DFT results

The (10-10) surface of Sc3RhAl3Si2 (space group P-62m) (11.4 Å film) was studied in vdW-DF3-opt2, where its density of states N(E) averaged over approximately E$_{F}$ ± 0.2 eV equals 0.453 states/eV per atom.